Crystal  Method  ZPL energy [eV]  Radiative decay lifetime [ns]  Stark-shift dipole moment in the z direction [D]
NV⁻ in strained 3C-SiC with ε = (−1, −1, −1)%  Ours   (PBE)  1.140  66.4  1.01